First-principles data

We ran LDA on NbPt3SSe7 (space group P3m1) and found that its mean density of states in a window of roughly ±0.4 eV centred on EF is 0.359 states/eV per atom.
We ran PBEsol on Ir2PtCuAl8 (space group C222) (remark: doubtful: the average over energy may be far from the value at the Fermi level itself, and can even change the other way) and found that its mean density of states in a window of roughly ±0.4 eV centred on EF is 0.426 states/eV per atom.
We ran r2SCAN on Fe5B2Sn (space group I4/mcm) and found that its mean density of states in a window of roughly ±0.4 eV centred on EF is 0.582 states/eV per atom, its spin polarization near the Fermi level is -44.08 % and its maximum atom-resolved spin moment is 2.644 μ_B.
We ran PBEsol on SnPbSi2P2As2 (space group Cm) (cell parameters taken from SnPbGe2P2As2) and found that its mean density of states in a window of roughly ±0.4 eV centred on EF is 0.313 states/eV per atom.
We ran LDA on H2InFeSe4 (space group Pm) and found that its mean density of states in a window of roughly ±0.4 eV centred on EF is 0.422 states/eV per atom.
When FeSb (space group Cmcm) is calculated with LAK, the mean density of states in a window of roughly ±0.4 eV centred on EF is 0.580 states/eV per atom and the maximum atom-resolved spin moment is 2.353 μ_B.
We ran PBEsol on SnGe2O3 (space group P4/mmm) and found that its mean density of states in a window of roughly ±0.4 eV centred on EF is 0.270 states/eV per atom.
When Li5GeP3 (space group C2/c) is calculated with PBE, the mean density of states in a window of roughly ±0.4 eV centred on EF is 0.199 states/eV per atom.